DFT results

* ScPdIn2 in Cmcm: PBEsol bulk modulus 100 GPa
* Ba<sub>4</sub>Ca<sub>2</sub>FeRuSe<sub>12</sub> in C2/m, monoclinic: PET-OMat-S (machine-learned potential) bulk modulus 43 GPa
* RhAg<sub>2</sub>Au<sub>6</sub> in Immm, orthorhombic: PET-OMat-S (machine-learned potential) bulk modulus 132 GPa
* TiAuAl2 in P4/mmm: PBEsol bulk modulus 136 GPa
* MnNiSn in F-43m, cubic: SevenNet-0 (machine-learned potential) bulk modulus 84 GPa
* PdTaF<sub>6</sub> in C2/m, monoclinic: rVV10 bulk modulus 24 GPa
* Ag2GeTe3 in Cc: SevenNet-0 (machine-learned potential) bulk modulus 36 GPa
* MgLaYAl in F-43m, cubic: MACE-MPA-0 (machine-learned potential) bulk modulus 50 GPa
* TiV<sub>3</sub>N in P4/mmm, tetragonal: PBEsol bulk modulus 223 GPa
* ZnCuS<sub>2</sub> in P-4m2, tetragonal: PET-OMAD-S (machine-learned potential) bulk modulus 81 GPa
* La2RhSe in R-3m: PET-OMat-S (machine-learned potential) bulk modulus 62 GPa
* CaYRh<sub>2</sub> in P4/mmm, tetragonal: PET-OMat-S (machine-learned potential) bulk modulus 79 GPa
* NiAu<sub>2</sub>Zn<sub>2</sub> in C2/m, monoclinic: SevenNet-l3i5 (machine-learned potential) bulk modulus 105 GPa
* YAl<sub>2</sub>InN<sub>4</sub> in P2/m, monoclinic: PBEsol bulk modulus 205 GPa
* CaPd4Ga6 in P-6m2: r2SCAN bulk modulus 110 GPa
* Ga<sub>3</sub>AlP<sub>2</sub>As<sub>2</sub> in Fmm2, orthorhombic: HSE06 bulk modulus 82 GPa
* CdGaSbTe in R3m: PET-OMAD-S (machine-learned potential) bulk modulus 41 GPa
* Zr6AlCrO2 in Amm2: HSE06 bulk modulus 150 GPa
* CaYAuGe in F-43m, cubic: PET-OMAD-S (machine-learned potential) bulk modulus 68 GPa
* KAlSeS in C2, monoclinic: PET-OMat-S (machine-learned potential) bulk modulus 14 GPa
* La<sub>5</sub>AuSn<sub>2</sub> in Pbam, orthorhombic: HSE06 bulk modulus 49 GPa
* Sr<sub>2</sub>IrPtSn<sub>4</sub> in Amm2, orthorhombic: PBEsol bulk modulus 66 GPa
* Hf<sub>2</sub>WTiC<sub>4</sub> in R3m, rhombohedral: PET-OMat-S (machine-learned potential) bulk modulus 264 GPa
* La<sub>2</sub>AlGa in Cmcm, orthorhombic: HSE06 bulk modulus 57 GPa
* Ga2BN2P in Imm2: HSE06 bulk modulus 183 GPa
* Nb<sub>5</sub>W<sub>2</sub> in I4/mmm, tetragonal: PBEsol bulk modulus 215 GPa
* Cu<sub>4</sub>Al<sub>2</sub>InBS<sub>8</sub> in C2, monoclinic: PET-OMAD-S (machine-learned potential) bulk modulus 86 GPa
* HfTi<sub>3</sub>Rh<sub>4</sub>Si<sub>4</sub> in Pm, monoclinic: r2SCAN bulk modulus 201 GPa
* Mg2InSbO6 in R3: PBEsol bulk modulus 156 GPa
* WNi<sub>2</sub>Cu in P4/mmm, tetragonal: SevenNet-l3i5 (machine-learned potential) bulk modulus 254 GPa
* HfTa<sub>2</sub>NbC<sub>4</sub> in R3m, rhombohedral: PET-OMAD-S (machine-learned potential) bulk modulus 279 GPa
* Sr<sub>2</sub>PoS in P4/mmm, tetragonal: rev-vdW-DF2 bulk modulus 38 GPa